TiTa2Co9 intermetallic in P4/mmm, under an applied pressure of 7.5 GPa by PBEsol => mean atomic volume 11.0 A^3/atom
hafnium titanate in I-4m2, ε_biax = -3% in the (100) plane, all other strains zero by PBE => energy difference ΔE with respect to the unstrained lattice 32.46 meV atom⁻¹, average in-plane stress (tensile positive) -14.11 GPa
CrBiS2Br2 in Pmm2 by r2SCAN => magnetization M 0.50 μ_B/atom
Cs2PtAuH6 in Fm-3m by SevenNet-l3i5 (machine-learned potential) => lowest q = 0 optical phonon frequency ν_opt (minus sign if imaginary) 26.77 1/cm
Al4Ga2As3Sb3 in Cm, sheared by +6.75% between the [100] and [010] axes by LDA => energy difference ΔE with respect to the unstrained lattice 16.52 meV atom⁻¹, shearing stress (τ) 3.116 GPa
SnGeRhVTe6, sheet, +4.8% biaxial strain in its plane by HSE06 => magnetization M 0.20 μ_B/atom
copper manganese antimonide CuMnSb in I-4m2 by PBEsol => unit cell dimension a 4.243 Å, c-axis lattice parameter 5.939 Å, density 7.462 g/cm³, average nearest-neighbor distance 2.589 Å, distance from antimony to the closest atom in its first coordination shell 2.589 Å, longest center-to-vertex distance in the Sb coordination polyhedron 2.589 Å
Nb2NPO in P2/m, lattice parameters set to V2NPO values by r2SCAN => D(E) averaged from about 0.2 eV below to about 0.2 eV above E_F 0.425 states/eV per atom